| Compound | Space group | System | Method | Remark | Result |
|---|---|---|---|---|---|
| Ir(acac)(CO)₂/H₂ thermal ALD process for Ir on Ir(100) | - | doses: 10 Pa for 2 s then 100 Pa for 10 s, with 5 s purges, acac: acetylacetonate | a mean-field microkinetic model on r2SCAN+rVV10//rev-vdW-DF2 (worse than guessing on published processes) | this model missed its lab check; the model has no sink for the precursor's carbon, so any that stays limits growth; no growth of Ir, with solid C favoured; that may be false, as this functional puts deposition too far uphill | net Ir deposition per ALD cycle at 100 °C 0.00 atoms/nm² |
| gaseous Ag(O2CH) | - | name: (formato)silver | binary-encounter-Bethe (BEB) theory on Hartree-Fock orbitals with an ωB97M-V threshold | not checked against measurements | electron-impact total ionization cross section (TICS) at 10 eV 0.0201 Å²; electron-impact total ionization cross section (TICS) at 12 eV 0.277 Å²; electron-impact total ionization cross section (TICS) at 15 eV 0.969 Å² |
| amorphous ternary oxide containing indium and gallium in a mole ratio of 1 to 2 | - | 12 O atoms (those within 4 Å of the defect) at an O vacancy (charge 0; the missing O was bonded to 2 In and 2 Ga; nearest metals Ga at 1.5 Å, In at 1.8 Å, In at 2.2 Å, Ga at 2.5 Å and Ga at 3.7 Å) | DFT (r2SCAN) | not checked against measurements; a learned potential made the glass | mean initial-state chemical shift in O 1s binding energy with respect to the same sites in the defect-free host 0.04 eV |
| C₂H₅(ads) on Ru(0001) at a preadsorbed dmpd coverage of 1.3 nm⁻² | - | 1.59 nm² cell, dmpd: 2,4-dimethylpentadienyl | rev-vdW-DF2 | - | nearest-neighbour C_ads–Ru_surf distance 2.18 Å; nearest-neighbour H_ads–Ru_surf distance 1.91 Å; r_max(C–H), adsorbate-internal bonds 1.17 Å; d_C–C of the adsorbed species 1.54 Å |
| CoSi₂(111) (Si-terminated)/3C-SiC(111) (Si-terminated) CSL interface with Cu in place of Co | - | most compressed Co site substituted (one solute per 1.10 nm²), 9:13 commensurate cells, misorientation 13.9°, SiC strains 1.5% and 1.5% | DFT (r2SCAN) | not checked against measurements; an idealized interface, with no sites tried inside the SiC | energy of the segregated solute minus that of the solute on a substitutional site in bulk CoSi₂ 0.31 eV |
| α-Al₂O₃ | R3̄c | Ge–La complex (Ge_Al–La_Al), lowest-energy structure taken separately for each charge | DD-r2SCAN | not checked against measurements | (+/2+) double donor level above the valence band 1.44 eV; ∂(ε(+2/+1) − E_VBM)/∂P -9 meV/GPa; linear pressure coefficient of E_CBM − ε(+2/+1) 59 meV/GPa |
| cubic Y₂O₃ | - | Zr–Zr complex (Zr_Y–Zr_Y), charge -1, spin 1/2, on the Y site with 6 O at a mean 2.28 Å and the Y site with 6 O at a mean 2.28 Å, about C1 symmetry, nucleus: Zr with 6 O at 2.16 to 2.26 Å, part of the defect and with the most spin | DD-PBE0 on HSE06 geometries | hardly checked against measurements for such a metal; the orbital term is left out, and may be large; the isotropic part lacks core polarization | axial hyperfine parameter b of ⁹¹Zr (defined by A∥ = a + 2b) -10.5 MHz |
| a-In–Ga–Zn–O with cation ratio In:Ga:Zn = 10:1:1 | - | O atom (bonded to 2 In and 1 Ga at 1.89 to 2.19 Å), no defects, quench #5 | LAK on r2SCAN geometries | such values missed their lab check; a learned potential made the glass | ¹⁷O quadrupole coupling C_Q (eQV_zz/h) 4.47 MHz |